RuNi₂Cu (R3m, #160), same cell size and shape as CoNi₂Cu
functional: PBEsol
Drude plasma energy ħω_p along the c axis: 3.579 eV
bulk resistivity × MFP, directional mean: 6.242 10⁻¹⁶ Ω m²
basal-plane ρλ: 5.029 10⁻¹⁶ Ω m²
c-axis resistivity scaling figure of merit (ρ0λ): 12.06 10⁻¹⁶ Ω m²

HfVGe₂ (R3̄m, #166), same cell size and shape as HfTiGe₂
functional: PBE
Drude plasma energy ħω_p along the c axis: 2.836 eV
bulk resistivity × MFP, directional mean: 22.43 10⁻¹⁶ Ω m²
basal-plane ρλ: 20.87 10⁻¹⁶ Ω m²
c-axis resistivity scaling figure of merit (ρ0λ): 26.37 10⁻¹⁶ Ω m²

MnAu₂ (I4/mmm, #139), at 15 GPa
functional: PBE
Drude plasma energy ħω_p along the c axis: 6.306 eV
bulk resistivity × MFP, directional mean: 11.35 10⁻¹⁶ Ω m²
basal-plane ρλ: 10.57 10⁻¹⁶ Ω m²
c-axis resistivity scaling figure of merit (ρ0λ): 13.31 10⁻¹⁶ Ω m²

MoCo (R3̄m, #166), same cell size and shape as MoRu
functional: PBE
Drude plasma energy ħω_p along the c axis: 5.841 eV
bulk resistivity × MFP, directional mean: 5.475 10⁻¹⁶ Ω m²
basal-plane ρλ: 4.829 10⁻¹⁶ Ω m²
c-axis resistivity scaling figure of merit (ρ0λ): 7.478 10⁻¹⁶ Ω m²

CuAu-type NiPt
functional: PBEsol
Drude plasma energy ħω_p along the c axis: 6.802 eV
bulk resistivity × MFP, directional mean: 4.779 10⁻¹⁶ Ω m²
basal-plane ρλ: 4.780 10⁻¹⁶ Ω m²
c-axis resistivity scaling figure of merit (ρ0λ): 4.777 10⁻¹⁶ Ω m²

Au₂CoIn (P3m1, #156), same cell size and shape as Au₂AgIn
functional: PBEsol
Drude plasma energy ħω_p along the c axis: 4.747 eV
bulk resistivity × MFP, directional mean: 13.01 10⁻¹⁶ Ω m²
basal-plane ρλ: 11.96 10⁻¹⁶ Ω m²
c-axis resistivity scaling figure of merit (ρ0λ): 15.77 10⁻¹⁶ Ω m²

iron monoantimonide (P6₃/mmc, #194)
functional: PBE
Drude plasma energy ħω_p along the c axis: 4.068 eV
bulk resistivity × MFP, directional mean: 10.21 10⁻¹⁶ Ω m²
basal-plane ρλ: 9.388 10⁻¹⁶ Ω m²
c-axis resistivity scaling figure of merit (ρ0λ): 12.39 10⁻¹⁶ Ω m²

MnFePtNi (P3m1, #156)
functional: PBEsol
remark: doubtful
Drude plasma energy ħω_p along the c axis: 3.557 eV
bulk resistivity × MFP, directional mean: 7.346 10⁻¹⁶ Ω m²
basal-plane ρλ: 5.984 10⁻¹⁶ Ω m²
c-axis resistivity scaling figure of merit (ρ0λ): 13.49 10⁻¹⁶ Ω m²